Calculated properties

Task: estimate the r2SCAN+rVV10 result for a shorted capacitor of tetragonal (P4mm) BaTiO3 (001) on SrO-ended SrRuO3(001) and under TiN(001) (17 cation planes thick, ending in TiO2, cubic perovskite SrRuO3 and rock-salt TiN strained to fit the film, abrupt single-domain model, polarized away from the top interface) (remark: not checked against measurements; the top electrode is strained by up to 6.1%; sensitive to the k-mesh; sensitive to spin; a band edge is near the Fermi level in r2SCAN+rVV10, so carriers may spill into the film).
Answer: out-of-plane electric field in the film (negative when opposite to the polarization) 0.1 MV/cm

Task: estimate the r2SCAN+rVV10 result for an MFM capacitor at V = 0 (film: Pca21 ZrO₂ (111), both electrodes: Ru (0001)) (6 cation planes thick, hcp Ru strained to fit the film, abrupt single-domain model, polarization counted from cubic fluorite, with 1/2 N added for each outermost cation at its top interface, polarized away from the top interface) (remark: not checked against measurements).
Answer: out-of-plane electric field in the film (negative when opposite to the polarization) -0.2 MV/cm

Q: What does r2SCAN+rVV10 give for a shorted capacitor of tetragonal (P4mm) PbTiO3 (001) between Fe(001) electrodes (17 cation planes thick, ending in TiO2, bcc Fe strained to fit the film, abrupt single-domain model) (remark: not checked against measurements; carriers spilled into the film in r2SCAN+rVV10, so barriers and fields reflect a pinned band edge, not the interface)?
A: The out-of-plane electric field in the film (negative when opposite to the polarization) is -1.3 MV/cm.

Task: estimate the LDA on r2SCAN+rVV10 geometries result for a short-circuited NiAl/PbTiO₃/NiAl (001) heterostructure with Ni-terminated NiAl and with PbTiO₃ in the tetragonal P4mm phase (thickness 16 cation planes, TiO₂ at the lower interface and PbO at the upper, CsCl-type NiAl electrodes at the film's in-plane lattice constant, abrupt interfaces, one domain, P↑ pointing at the top interface) (remark: not checked against measurements; a band edge may be pinned at the Fermi level).
Answer: out-of-plane electric field in the film (negative when opposite to the polarization) -1.8 MV/cm

Q: What does r2SCAN+rVV10 give for a ferroelectric o-phase (Pca21) ZrO₂ (001) layer between two grounded V-terminated VN (111) contacts (abrupt monodomain MFM stack, ferroelectric of 8 cation layers, rs-VN strained to its lattice, P with respect to cubic fluorite) (remark: not checked against measurements; the electrode is strained by up to 5.0%)?
A: The out-of-plane electric field in the film (negative when opposite to the polarization) is 2.1 MV/cm.

Q: What does r2SCAN+rVV10 give for an MFM capacitor at V = 0 (film: Pca21 ZrO₂ (001), both electrodes: Zr (0001)) (8-cation-layer monodomain film, sharp interfaces, hcp Zr electrodes strained to the film lattice, P referenced to cubic fluorite) (remark: not checked against measurements; the electrode is strained by up to 6.2%; an electrode reconstructed)?
A: The out-of-plane electric field in the film (negative when opposite to the polarization) is -0.9 MV/cm.

Q: What does PBEsol on r2SCAN+rVV10 geometries give for a shorted Hf₀.₅Zr₀.₅O₂ FeCAP (Pca21 phase, (001) orientation) with RuAl(110) on both sides (8 cation planes thick, ordered alloy, CsCl-type RuAl strained to fit the film, abrupt single-domain model, polarization counted from cubic fluorite, with 1/2 O added and 1/2 H added for each outermost cation at its top interface, polarized away from the top interface) (remark: not checked against measurements)?
A: The out-of-plane electric field in the film (negative when opposite to the polarization) is 0.5 MV/cm.

Task: estimate the PBEsol on r2SCAN+rVV10 geometries result for a w-Al₀.₆₇Sc₀.₃₃N(0001) capacitor (Pt(111) electrodes, shorted, V = 0) (8 cation planes, ordered alloy with zigzag chains of the minority cation, fcc Pt strained to the film, abrupt single-domain model, first metal plane of the top electrode replaced by Ti, polarization pointing toward the top interface) (remark: not checked against measurements; an electrode reconstructed).
Answer: out-of-plane electric field in the film (negative when opposite to the polarization) -4.6 MV/cm

Q: What does LDA on r2SCAN+rVV10 geometries give for a shorted capacitor of polar (Pca21) HfO2 (001) between Ti-ended TiB2(0001) electrodes (8 cation planes thick, AlB2-type TiB2 strained to fit the film, abrupt single-domain model, polarization counted from cubic fluorite) (remark: not checked against measurements)?
A: The out-of-plane electric field in the film (negative when opposite to the polarization) is -1.7 MV/cm.

Task: estimate the TASK on r2SCAN+rVV10 geometries result for a shorted capacitor of tetragonal (P4mm) PbZr0.5Ti0.5O3 (001) between Au(001) electrodes (16 cation planes thick, ending in (Zr,Ti)O2 below and PbO above, ordered alloy, fcc Au strained to fit the film, abrupt single-domain model, polarized away from the top interface) (remark: not checked against measurements; sensitive to the k-mesh).
Answer: out-of-plane electric field in the film (negative when opposite to the polarization) -6.0 MV/cm

Q: What does LDA on r2SCAN+rVV10 geometries give for a ZrO₂(100) thin-film capacitor (tetragonal P42/nmc phase, Ni(001) electrodes, short-circuited) (8 cation monolayers, lattice of the polar phase, pc indices, fourfold axis in the plane, pointing along the polar phase's long axis, fcc Ni pseudomorphically strained to the film, abrupt interfaces, one domain) (remark: not checked against measurements)?
A: The magnitude of the out-of-plane electric field in the film is 0.0 MV/cm.

Q: What does TASK on r2SCAN+rVV10 geometries give for a ferroelectric o-phase (Pca21) Hf₀.₅Zr₀.₅O₂ (001) layer between two grounded Ti-terminated TiN (111) contacts (8 cation planes thick, ordered alloy, rock-salt TiN strained to the film, abrupt single-domain model, polarization relative to cubic fluorite, 1/2 O removed per outermost cation at the top interface, polarized toward the top interface) (remark: not checked against measurements; the film became distorted at an interface)?
A: The out-of-plane electric field in the film (negative when opposite to the polarization) is -3.3 MV/cm.

Q: What does LDA on r2SCAN+rVV10 geometries give for an MFM capacitor at V = 0 (film: Pca21 ZrO₂ (001), both electrodes: Mo (110)) (8 cation planes thick, bcc Mo strained to fit the film, abrupt single-domain model, polarization counted from cubic fluorite, with 1 O added for each outermost cation at its top interface, polarized away from the top interface) (remark: not checked against measurements)?
A: The out-of-plane electric field in the film (negative when opposite to the polarization) is -1.4 MV/cm.

Task: estimate the r2SCAN+rVV10 result for a wurtzite Ga₀.₆₇Sc₀.₃₃N(0001) film sandwiched between Si-terminated CoSi₂(111) electrodes under short-circuit conditions (film 8 cation layers thick, zigzag-chain ordering of the rarer cation, CaF2-type CoSi₂ coherently strained to the film, abrupt monodomain model) (remark: not checked against measurements).
Answer: out-of-plane electric field in the film (negative when opposite to the polarization) 3.6 MV/cm

Task: estimate the PBEsol on r2SCAN+rVV10 geometries result for a wurtzite Ga₀.₆₇Sc₀.₃₃N(0001) film sandwiched between Rh-terminated RhAl(001) electrodes under short-circuit conditions (8 cation monolayers, alloy ordered with zigzag chains of the minor cation, misfit taken up by straining the CsCl-type RhAl, atomically abrupt interfaces, no domain walls) (remark: not checked against measurements).
Answer: out-of-plane electric field in the film (negative when opposite to the polarization) -2.5 MV/cm

Q: What does self-consistent HSE06 on r2SCAN+rVV10 geometries give for a polar tetragonal (P4mm) BaTiO₃(001) slab between the (001) faces of two short-circuited silver electrodes (film thickness 17 cation layers, ending in BaO, Ag (fcc) electrodes matched to the film's in-plane lattice, ideal abrupt monodomain model) (remark: not checked against measurements; sensitive to the k-mesh; a hybrid is unreliable in the metal)?
A: The out-of-plane electric field in the film (negative when opposite to the polarization) is -2.6 MV/cm.

Q: What does RPBE on r2SCAN+rVV10 geometries give for a shorted capacitor with tetragonal (P42/nmc) ZrO₂(100) meeting the terminal N plane of TiN(111) at both interfaces (8 cation planes thick, polar-phase lattice imposed, pseudocubic Miller indices, fourfold axis in the interface plane along the polar phase's long axis, rock-salt TiN strained to the film, atomically sharp single-domain model) (remark: not checked against measurements; an electrode reconstructed)?
A: The magnitude of the out-of-plane electric field in the film is 0.1 MV/cm.

Task: estimate the TASK on r2SCAN+rVV10 geometries result for a ferroelectric o-phase (Pca21) Hf₀.₅Zr₀.₅O₂ (001) layer between two grounded Ta-terminated TaN (111) contacts (cation-ordered alloy, 8 cation planes thick, rocksalt TaN coherently strained to the film, sharp interfaces, no domain walls, P with respect to cubic fluorite, hydrogen excess of 1/2 per outermost cation at the upper interface, P away from that interface) (remark: not checked against measurements).
Answer: out-of-plane electric field in the film (negative when opposite to the polarization) 6.0 MV/cm

Q: What does LDA on r2SCAN+rVV10 geometries give for a shorted capacitor of wurtzite Al0.86B0.14N (0001) between N-ended MoN(0001) electrodes (8 cation planes thick, ordered alloy with zigzag chains of the rarer cation, NiAs-type MoN strained to fit the film, abrupt single-domain model) (remark: not checked against measurements; the electrode is strained by up to 6.4%; an electrode reconstructed; sensitive to spin)?
A: The out-of-plane electric field in the film (negative when opposite to the polarization) is -8.0 MV/cm.

Q: What does r2SCAN+rVV10 give for a w-Al₀.₆₇Sc₀.₃₃N(0001) capacitor (Mo(110) electrodes, shorted, V = 0) (8 cation planes thick, ordered alloy with zigzag chains of the rarer cation, bcc Mo strained to fit the film, abrupt single-domain model, with 1/3 N removed for each outermost cation at its top interface, polarized away from the top interface) (remark: not checked against measurements)?
A: The out-of-plane electric field in the film (negative when opposite to the polarization) is 3.5 MV/cm.

Task: estimate the TASK on r2SCAN+rVV10 geometries result for a polar tetragonal (P4mm) PbZr₀.₅Ti₀.₅O₃(001) slab between the (001) faces of two short-circuited iridium electrodes (16 cation planes thick, ending in (Zr,Ti)O2 below and PbO above, ordered alloy, fcc Ir strained to fit the film, abrupt single-domain model, polarized away from the top interface) (remark: not checked against measurements; a band edge is near the Fermi level in r2SCAN+rVV10, so carriers may spill into the film).
Answer: out-of-plane electric field in the film (negative when opposite to the polarization) -4.4 MV/cm

Q: What does LDA on r2SCAN+rVV10 geometries give for a slab of Pca2_1 ZrO₂(111) in contact on both sides with the (111) surface of short-circuited chromium electrodes (6 cation monolayers, bcc chromium epitaxially strained to the film, atomically sharp interfaces, single domain, P measured from cubic fluorite) (remark: not checked against measurements; the electrode is strained by up to 6.5%; an electrode reconstructed; sensitive to spin)?
A: The out-of-plane electric field in the film (negative when opposite to the polarization) is 2.2 MV/cm.

Task: estimate the r2SCAN+rVV10 result for a ferroelectric o-phase (Pca21) HfO₂ (001) layer between two grounded Ti-terminated TiN (111) contacts (8 cation planes thick, rock-salt TiN strained to fit the film, abrupt single-domain model, polarization counted from cubic fluorite, with 1/2 O added and 1/2 H added for each outermost cation at its top interface, polarized toward the top interface) (remark: not checked against measurements).
Answer: out-of-plane electric field in the film (negative when opposite to the polarization) 0.2 MV/cm

Q: What does r2SCAN+rVV10 give for a shorted capacitor of polar (Pca21) Hf0.5Zr0.5O2 (001) between NbN(001) electrodes (8 cation planes thick, ordered alloy, rock-salt NbN strained to fit the film, abrupt single-domain model, polarization counted from cubic fluorite) (remark: not checked against measurements; the electrode is strained by up to 6.6%; the film became distorted at an interface)?
A: The out-of-plane electric field in the film (negative when opposite to the polarization) is -6.5 MV/cm.